Computed values

| Compound | Space group | Case | Functional | Remark | Result |
|---|---|---|---|---|---|
| a-In-Zn-O (cation ratio In:Zn = 1:2) | - | In atom (bonded to 6 O; 3.82 Å from the defect) at an O vacancy (charge +2; the missing O was bonded to 3 In and 2 Zn; nearest metals Zn at 2.2 Å, In at 2.4 Å, In at 2.4 Å, Zn at 2.4 Å and In at 2.6 Å) | r2SCAN | such values missed their lab check, which had only other elements; a learned potential made the glass | quadrupole coupling C_Q of ¹¹⁵In 55 MHz; field-gradient asymmetry η 0.48 |
| InGaZnO4 quenched into the amorphous state at 3 K ps⁻¹ | - | O atom (bonded to 1 Ga and 2 Zn; 3.45 Å from the defect) at an O vacancy holding two H (charge +2; as one H on metal and a hydroxyl; the missing O was bonded to 1 In, 1 Ga and 1 Zn; nearest metals In at 2.0 Å, Ga at 2.0 Å, Zn at 2.5 Å, Zn at 2.9 Å and Ga at 2.9 Å) | r2SCAN | such values missed their lab check; a learned potential made the glass | quadrupole coupling C_Q of ¹⁷O 3.89 MHz; field-gradient asymmetry η 0.34 |
| Pca2_1 HfO2 (001) slab in vacuum (6 cation layers) | - | polar direction [001], 1×2 periodicity, adsorbed F⁻ (positive face) and F substituting for lattice O (negative face), each at 1 per 52 Å² cell | one-shot HSE06 on r2SCAN+rVV10 orbitals and geometries | not checked against measurements; the k-mesh can miss a band edge | ionisation energy (polarization's positive face) 8.48 eV; ionisation energy (polarization's negative face) 8.72 eV; electron affinity (polarization's positive face) 3.42 eV; electron affinity (polarization's negative face) 3.67 eV; calculated band gap (counting any surface states) 5.05 eV |
| NiSi2 | Fm-3m | randomly placed interstitial C atoms, 5.8 per 100 lattice sites | PBEsol | many defects may have changed form on relaxing; not fully relaxed | typical distance from C to the nearest C 3.53 Å; typical distance from C to the nearest Ni 1.92 Å; typical distance from C to the nearest Si 1.82 Å; typical distance from Ni to the nearest Ni 3.62 Å; typical distance from Ni to the nearest Si 2.28 Å; typical distance from Si to the nearest Si 2.57 Å |
| gas-phase dissociative electron attachment e⁻ + SeH(NMe2) → Se(NMe2)⁻ + H | - | - | CCSD(T)//ωB97X-D3(BJ) | not checked against measurements | thermochemical threshold energy at 0 K 1.28 eV |
| thermally activated ALD of IrSi using Ir(CH3COCHCOCH3)3/Si2H6 cycles on IrSi(011) terminated by silicon (cell edges b < a < c) | - | doses: 10 Pa for 2 s then 100 Pa for 10 s, with 5 s purges, acac: acetylacetonate | a mean-field microkinetic model on rev-vdW-DF2 (worse than guessing on published processes) | this model missed its lab check; growth from the precursor alone may be false; the model has no sink for the precursor's carbon, so any that stays limits growth; unlimited, CVD-like growth from an endless supply of gas, off the film's composition, with solid C favoured | net Ir growth per cycle (300 °C) 3.7 atoms/nm²; net Si growth per cycle (300 °C) 6.2 atoms/nm² |
| the gas-phase dissociation InCl2(NC4H8) → InCl2 + NC4H8 | - | ligand: pyrrolidino | B2GP-PLYP-D3(BJ)//ωB97X-D3(BJ) | not checked against measurements | bond dissociation energy at 0 K 2.38 eV |
| isolated neutral C–Mo atom pair | - | head-on approach along the lowest potential curve found, at the stated c.m. energy | scalar-relativistic CCSD(T) | not checked against measurements | distance of closest approach (at 1 eV) 1.297 Å; distance of closest approach (at 3 eV) 1.254 Å; distance of closest approach (at 10 eV) 1.154 Å; distance of closest approach (at 30 eV) 1.008 Å; distance of closest approach (at 100 eV) 0.809 Å; distance of closest approach (at 300 eV) 0.606 Å |
| rutile GeO2 | P42/mnm | interstitial Ta, with the pure elements as reservoirs | r2SCAN with HSE06 band edges | a lower state may be missing; an unsure finite-size correction; not checked against measurements | formation energy with Fermi level in mid gap 0.74 eV; most stable charge with Fermi level in mid gap 5 e |
| silylation channel of the gas-phase ZnCl2 + SiHCl3 reaction leading to Zn(SiCl3)Cl + HCl | - | - | ωB97X-D3(BJ) | - | Zn-Si distance (new bond in the first product) 2.33 Å; Zn-Si Mayer bond order (new bond in the first product) 0.90; Hirshfeld charge on the Zn in the first product 0.45 e; H-Cl distance (new bond in the second product) 1.28 Å; H-Cl Mayer bond order (new bond in the second product) 0.99 |
| interfacial Nb in the Cu(111)/Si3N4(0001) coincidence interface (beta polymorph of Si3N4) | - | energetically preferred interstitial site, solute coverage of one atom per 0.50 nm², surface unit cells matched 9:1, relative rotation 0°, -0.3% and -0.3% strain on Si3N4 | r2SCAN | not checked against measurements; an idealized interface, with no sites tried inside the Si3N4 | segregation energy from a substitutional site in bulk Cu (negative if bound) -0.16 eV |
| the gas-phase dissociation TaCl3I → TaCl2I + Cl | - | - | PBE0-D3(BJ)//ωB97X-D3(BJ) | not checked against measurements; a ground state's spin is unsure | bond dissociation energy at 0 K 4.44 eV |
| amorphous Al2O3/amorphous InGaZnO4 heterostructure | - | O atom (bonded to 1 H at 0.98 Å, 1 Ga at 1.91 Å and 1 Zn at 1.92 Å; bonded to the added H; 1.7 Å into the amorphous InGaZnO4 from the interface) at an O vacancy with added 2 H (charge +4; 1.8 Å into the amorphous InGaZnO4 from the interface) in a stack | r2SCAN ΔSCF on HSE06 geometries | atoms' shifts narrowly missed their lab check; one small model of the interface; includes a wider rearrangement of the stack; atoms move off their sites; the passivant doesn't stay bonded at the defect; the defect has rebonded away from its first site | core-level O 1s binding-energy shift (relative to the mean line inside the amorphous InGaZnO4 without the defect) 2.73 eV |
| beta-Ga2O3 | C2/m | vacancy of Ga next to interstitial H, charge -2, at a 4-fold site of Ga, 4-fold site of Ga and a 4-fold site of Ga, C1 symmetry, local vibrational mode: the highest of 2, mainly a stretch of O-H | r2SCAN | - | isotope shift of the harmonic wavenumber (D in place of the defect's H) -984.9 cm-1; harmonic H/D wavenumber ratio (D in place of the defect's H) 1.374; isotope shift of the harmonic wavenumber (¹⁸O in place of ¹⁶O at an O 0.97 Å from the defect's H) -11.7 cm-1 |
| Hf single atom on suspended monolayer h-BN containing a four-atom vacancy cluster (N + 3 nearest neighbours) | - | - | HSE06+rVV10 on r2SCAN+rVV10 geometries | the same calculation in r2SCAN+rVV10 missed its lab check | binding energy (at its deepest site, against the free atom, positive if bound) 14.49 eV; energy relative to an adatom on the pristine sheet (at its deepest site) -13.71 eV |
| gas-phase dissociative electron attachment e⁻ + CuCp(NMe3) → Cu(NMe3) + Cp⁻ | - | - | ωB97M-V//ωB97X-D3(BJ) | not checked against measurements | thermochemical threshold energy at 0 K 1.53 eV |